First-principles data

amorphous In-Ga-Zn-O (In:Ga:Zn = 4:1:1), O atom (bonded to 3 In and 1 Ga; 2.70 Å from the defect) at interstitial H (charge -1; as a hydroxyl; nearest metals In at 2.4 Å, In at 2.4 Å, In at 2.5 Å, In at 2.9 Å and Ga at 3.0 Å)
functional: DFT-r2SCAN
remark: not checked against measurements; a learned potential made the glass; metals trap two of the electrons, and in HSE06 such forms are almost never as stable as charge +1; includes a lasting rearrangement of the glass; without the cell's charged background, about 0.2 eV higher per unit of positive charge; with the core hole its sign may differ
initial-state oxygen 1s core-electron binding energy minus its mean value in the film without defects: 0.12 eV
initial-state ΔBE(O 1s) vs. the same atom without the defect: -0.04 eV

B1 magnesia, Tc at the Mg position, most stable geometry for each charge state
functional: DD-r2SCAN
remark: not checked against measurements
(+1/0) thermodynamic transition level above the valence band edge: 5.25 eV
pressure dependence of the (+1/0) level above E_V, d(E_T − E_V)/dP: 1 meV/GPa
pressure coefficient of the depth of the (+1/0) charge transition level below the conduction band edge: 63 meV/GPa

amorphous In-Ga-Zn-O (In:Ga:Zn = 10:1:1), O atom (bonded to 4 In; 3.41 Å from the defect) at an O vacancy holding one H (charge -1; as H on metal; the missing O was bonded to 3 In; nearest metals In at 2.1 Å, In at 2.2 Å, In at 2.3 Å, In at 2.6 Å and In at 3.6 Å)
functional: DFT-r2SCAN
remark: such values missed their lab check; a learned potential made the glass; it may ionize in a larger cell; metals trap two of the electrons, and in HSE06 such forms are almost never as stable as charge +1
C_Q (e²qQ/h) of ¹⁷O: 3.16 MHz
η_Q: 0.17

clean (110)-oriented RuAl surface, F atom (bonded to Al and Ru of the surface) of reacted SF4 (split into FS (on Ru), F (on Al) and 2 × F (on Al and Ru)), θ = 1.00 nm⁻²
functional: RPBE ΔSCF on r2SCAN+rVV10 geometries
remark: not checked against measurements; other products may be lower
F 1s CLS w.r.t. site-averaged S-bound F in SF4(g) (adsorbate-free surface WF added): -5.02 eV

amorphous gallium zinc oxide with an atomic Ga:Zn ratio of 5:1, O atom (neighbours Ga at 1.77 Å (which has 4 O), Ga at 1.85 Å (4 O); 2.72 Å from the defect) at an O vacancy holding one H (charge 0; as H on metal; the missing O was bonded to 3 Ga; nearest metals Ga at 1.7 Å, Ga at 2.2 Å, Ga at 2.3 Å, Zn at 3.2 Å and Ga at 3.5 Å)
functional: LAK on r2SCAN geometries
remark: a learned potential made the glass; this form is never the stable one in HSE06
local s spin magnetization inside the PAW sphere: 0.003 electrons
spin-up minus spin-down p occupancy of the atom's PAW sphere: 0.039 electrons

monoclinic hafnia, Sn-vacancy pair (Sn_Hf–Vac_O), O site, CN = 3 (Hf), d_avg = 2.08 Å, M = 0 μB (q = 0), 1 μB (q = -1)
functional: DD-r2SCAN
remark: from an extrapolated curve; such barriers missed their lab check, and real ones can be far lower
classical electron capture barrier at charge 0 from the configuration coordinate diagram: 0.03 eV

niobium disilicide (NbSi2) [P6222], random distribution of Nb on the Si sublattice, concentration 5% on the silicon sublattice, 3.2 per 100 sites overall, frozen ions, orientationally averaged
functional: r2SCAN + Kubo-Greenwood on PBEsol geometries
remark: not checked against measurements
residual resistivity ρ_0: 124 uOhm cm
residual resistivity per unit defect concentration: 39 μΩ cm per % of sites

splitting of Ru(CH3)(CO)2* into co-products Ru(CO)2* and CH3* on the (0001) face of ruthenium
functional: rev-vdW-DF2
remark: this method puts whole depositions too far uphill
surface reaction energy ΔE, each adsorbate in its own cell: -0.40 eV

H interstitial near the Si4O5N2–Si(001) interface, site in a-Si4O5N2 at 4.3 Å from interface no. 1, bound to 1 N in the +1 state and to 1 Si in the -1 state
functional: DFT-HSE06
remark: one site in one model; this method missed its lab check; includes rebonding
ΔQ (+1/-1): 5.8 amu^½ Å

InGaZnO4 in the amorphous phase, In atom (bonded to 6 O; to 5 O without the defect; 2.61 Å from the defect) at interstitial H (charge -1; as a hydroxyl; nearest metals Ga at 2.4 Å, In at 2.6 Å, Ga at 2.7 Å, Zn at 2.8 Å and In at 3.3 Å)
functional: HSE06 on r2SCAN geometries
remark: such values missed their lab check, which had only other elements; a learned potential made the glass; it may ionize in a larger cell; metals trap two of the electrons, and in HSE06 such forms are almost never as stable as charge +1
¹¹⁵In nuclear quadrupole coupling constant (C_Q): -184 MHz

Ir(CH3C(O)CHC(CH2)O)* → Ir* + CH3C(O)CHC(CH2)O* on IrAl(110) (mixed Al/Ir termination)
functional: harmonic transition-state theory on optB88-vdW//rev-vdW-DF2
remark: the same calculation in rev-vdW-DF2 missed its lab check on barriers; an earlier saddle may be higher; the saddle is mainly another motion than the bond's breaking
log10 k_fwd (s⁻¹) at 200 °C: 0.2
log10 k_fwd (s⁻¹) at 300 °C: 2.7
log10 k_fwd (s⁻¹) at 400 °C: 4.4
log10 of the reverse rate coefficient in s⁻¹ per surface site at 300 °C, for unit coverages of the reacting species: 2.8

SiIN(C(CH3)(NCH3))(CH3)* → SiN(C(CH3)(NCH3))(CH3)* + I* on the Si-terminated NiSi2(111) surface
functional: optB88-vdW//rev-vdW-DF2
remark: the same calculation in rev-vdW-DF2 missed its lab check
transition-state energy relative to the adsorbed reactant: 0.24 eV

an O vacancy with added 2 H near the interface of amorphous Al2O3 on amorphous In3GaZn2O8, 0.4 Å into the amorphous Al2O3 from interface 1
functional: DFT-HSE06
remark: one site in one model; a lower structure may be missing; the passivant doesn't stay bonded at the defect; not checked against measurements
binding energy, positive = bound, referenced to 2 separate H interstitial atoms 5.8 Å into the amorphous Al2O3, at E_F = E_V(a-In3GaZn2O8): -0.06 eV
energy gained by binding 2 separate interstitial H atoms from 5.8 Å into a-Al2O3 (positive if bound), E_F at the middle of the a-In3GaZn2O8 band gap: -0.06 eV
BE (positive if bound) vs. 2 separate interstitial H 5.8 Å into a-Al2O3, E_F set at the a-In3GaZn2O8 CBM: -0.06 eV

α-quartz silicon dioxide [P3221], P-vacancy pair (P_Si–Vac_O), charge 0, spin 1/2, about C1 symmetry, nucleus: P with 3 O at 1.60 to 1.64 Å, part of the defect, 2.62 Å from the atom with the most spin
functional: DFT-HSE06
integrated spin magnetization in the atom's Voronoi volume: 0.284 electrons
integrated s spin density inside the atomic PAW sphere: 0.076 electrons
site-projected net spin of p character (PAW sphere): 0.083 electrons
d-orbital spin population in the atom's PAW sphere: 0.024 electrons

cubic indium(III) oxide, C-N pair (C_O–N_O), charge +3, C1 symmetry, local vibrational mode: the 6th highest of 7
functional: DFT-r2SCAN
remark: its lab check passed, but had no case like this
mode frequency (harmonic): 703 cm⁻¹
ν̃_harm (¹⁴N → ¹⁵N at the defect's N): 697 cm⁻¹
ω_harm (¹²C → ¹³C at the defect's C): 700 cm⁻¹

amorphous In-Ga-Zn-O (In:Ga:Zn = 1:4:1), Ga atom (neighbours O at 1.86, 1.86, 1.86 and 2.02 Å; nearest metal Zn at 2.75 Å; 1.96 Å from the defect) at an O vacancy (charge +1; the missing O was bonded to 3 Ga and 1 Zn; nearest metals Ga at 1.7 Å, Ga at 2.0 Å, Ga at 2.4 Å, Zn at 2.6 Å and Ga at 3.6 Å)
functional: LAK on r2SCAN geometries
remark: a learned potential made the glass; this form is never the stable one in HSE06
local s spin magnetization inside the PAW sphere: 0.014 electrons
spin-up minus spin-down p occupancy of the atom's PAW sphere: 0.021 electrons
d-orbital spin population in the atom's PAW sphere: 0.011 electrons

slab model of the orthorhombic Pca21 ZrO2 (001) surface (free-standing, 6 cation layers), polar direction [001], H2O taken up on top and bottom (2 each per 27 Å² cell), faces identified by the polarization of the freshly cut slab
functional: one-shot HSE06 on r2SCAN+rVV10 orbitals and geometries
remark: the same calculation in r2SCAN+rVV10 missed its lab check; the film left that phase as it relaxed, and what it became depends on the search; rough, as the bare film leaves this phase
average adsorption energy E_ads per H2O molecule, referenced to the clean slab (negative if favourable): -1.345 eV

amorphous In-Ga oxide (In:Ga = 1:1), O atom (bonded to 3 Ga; 3.58 Å from the defect) at interstitial H (charge +1; as a hydroxyl; nearest metals In at 2.7 Å, In at 2.7 Å, Ga at 2.8 Å, In at 2.8 Å and In at 2.9 Å)
functional: DFT-r2SCAN
remark: not checked against measurements; a learned potential made the glass; includes a lasting rearrangement of the glass; without the cell's charged background, about 0.2 eV higher per unit of positive charge; with the core hole its sign may differ
initial-state oxygen 1s core-electron binding energy minus its mean value in the film without defects: 0.02 eV
initial-state ΔBE(O 1s) vs. the same atom without the defect: -0.13 eV

surface-bound Mo(C6H6)(NH2) on (001)-oriented, Mo/N-terminated beta-phase Mo2N
functional: rev-vdW-DF2
remark: this method missed its lab check
reaction energy to form it from solid molybdenum and gaseous CH4, NH3 and H2: 4.62 eV

gas-phase dissociative ionization e⁻ + YCl2(NEtMe) → YCl(NEtMe) + Cl⁺ + 2 e⁻
functional: PBE0-D3(BJ)//ωB97X-D3(BJ)
remark: not checked against measurements
0 K thermochemical limit for the reaction: 18.27 eV

Si-O hydrolysis aided by H2NCH2CH2NH2 (aqueous, SiO2 modeled as the cluster Si(OH)2F-OSiH3), 3 additional explicit water molecules, 1 M etchant, associative mechanism
functional: B3LYP-D4/C-PCM
remark: this method missed its lab check
increase in Gibbs energy at 25 °C across the pair of points setting the barrier in ωB97M-V: 60.9 kJ/mol

interstitial Mg in amorphous InGaZnO4, defect charge +2, ensemble average over cells
functional: HSE06 on r2SCAN geometries
remark: not checked against measurements; a learned potential made the glass
ΔE‡ for 10 Å migration from the lowest-energy site: 2.36 eV

clean (10-10)-oriented AlN surface, F atom (bonded to W; F-W 1.82 Å; one of 2 alike) of intact adsorbed WF6, θ = 1.08 nm⁻²
functional: r2SCAN on r2SCAN+rVV10 geometries
remark: partly dissociated, with a bond stretched by over 18%; at best metastable, as a reacted form is lower; less sure, as electrons probably drifted into a level that the hole pulls down
Bader charge on core-ionised F, counting the hole's positive charge: 0.06 e
Bader electrons gained by the adsorbate upon core-hole creation (overestimates the charge transfer): 0.39

clean Si-Co-Si trilayer-terminated CoSi2(111), surface Co atom (bonded to 6 Si, and to C of the adsorbate; 0.1 Å below the adsorbate-free surface's top heavy atom) beside intact adsorbed CoCp(CO)2, θ = 0.91 nm⁻²
functional: r2SCAN ΔSCF on r2SCAN+rVV10 geometries
remark: its lab check passed, but had no case like this; partly dissociated, with a bond stretched by over 18%; its calibration, in a metal, may not carry over
E_B(Co 2p3/2) (E_F = 0, calibrated to one experimental line): 778.85 eV

Ag substituting for Si at the (011) twin boundary in C54 TiSi2, 0.88 solute atoms per nm², with a the shortest axis and c the longest
functional: PBEsol + Landauer transport
remark: the same calculation in r2SCAN missed its lab check on pure metals' clean boundaries; may not be converged
Δγ_GB (specific resistance change from the clean GB): 0.323 fΩ m²
areal resistance: 1.11 fΩ m²
mean electron reflectivity: 40.4 %
Landauer G/A: 0.3647 ×10¹⁵ S/m²

ferroelectric o-phase (Pca21) Hf0.5Zr0.5O2 (001) layer between two grounded W (110) contacts, 8 cation planes thick, ordered alloy, bcc W strained to fit the film, abrupt single-domain model, polarization counted from cubic fluorite, with 1 O added for each outermost cation at its top interface, polarized toward the top interface, planes counted from the interface that the polarization points away from
functional: r2SCAN+rVV10
remark: not checked against measurements
out-of-plane polar shift between the cation and anion sublattices at cation layer 2: 0.27 Å
out-of-plane polar shift between the cation and anion sublattices at cation layer 3: 0.28 Å
out-of-plane polar shift between the cation and anion sublattices at cation layer 4: 0.28 Å
out-of-plane polar shift between the cation and anion sublattices at cation layer 5: 0.28 Å
out-of-plane polar shift between the cation and anion sublattices at cation layer 6: 0.28 Å
out-of-plane polar shift between the cation and anion sublattices at cation layer 7: 0.28 Å

Ag(111) slab, initially bare, with I surface coverage of 6.9 atoms per square nanometre, removal of one surface atom as Ag(g), cell area 0.86 nm²
functional: r2SCAN+rVV10
remark: not checked against measurements; a rebuilt layer, which a real surface needn't reach; an upper bound
E_rem, lowest value among the sites found, any ligands sourced from the surface: 3.25 eV

reaction NbO(NH2)3(g) → NbO(NH2)2(g) + NH2(g)
functional: ωB97M-V//ωB97X-D3(BJ)
remark: not checked against measurements; a structure keeps a stray imaginary mode
bond dissociation energy (BDE) at 0 K: 4.00 eV

Ir(CH2CHCH2)(CO)3* ⟶ Ir(CH2CCH2)(CO)3* + H* at the Si-terminated (011) facet of IrSi (lattice constants b < a < c)
functional: r2SCAN+rVV10//rev-vdW-DF2
remark: this method puts whole depositions too far uphill
surface reaction energy ΔE, each adsorbate in its own cell: -0.46 eV

the gas-phase dissociative electron attachment e⁻ + CoBr(CO) → CoBr⁻ + CO
functional: ωB97M-V//ωB97X-D3(BJ)
remark: not checked against measurements; a ground state's spin is unsure
0 K thermochemical limit for the reaction: 0.15 eV

bare tungsten(110), (cyclopentadienyl)tris(dimethylamido)hafnium adsorbed on a full inhibitor layer of butanal (bound by butanal → C4H7O* + ½ H2; 4.0 per nm²), less one molecule per cell,, supercell area of 1.48 nm²
functional: transition-state theory on optB88-vdW//r2SCAN+rVV10
remark: not checked against measurements; with estimated vibrations
Arrhenius activation energy of molecular desorption at 250 °C: 1.03 eV
base-10 logarithm of the rate constant for desorption of the intact molecule in s⁻¹ at 150 °C: 6.8
base-10 logarithm of the rate constant for desorption of the intact molecule in s⁻¹ at 250 °C: 9.2
base-10 logarithm of the rate constant for desorption of the intact molecule in s⁻¹ at 350 °C: 10.7

zincblende aluminum arsenide [F-43m], O at the As position, charge state +1, off-center O, free-carrier scattering neglected, defect concentration 1×10²⁰ cm⁻³
functional: PBEsol (partly with r2SCAN force constants) + T-matrix and Boltzmann transport
remark: the same calculation in r2SCAN missed its lab check on dopants that give free carriers; the defect's scattering is probably a little low
lattice thermal conductivity at 300 K with a boundary scattering length of 20 nm: 5.42 W m-1 K-1
lattice thermal conductivity at 300 K with a boundary scattering length of 100 nm: 10.0 W m-1 K-1
lattice thermal conductivity at 300 K with a boundary scattering length of 1000 nm: 17.2 W m-1 K-1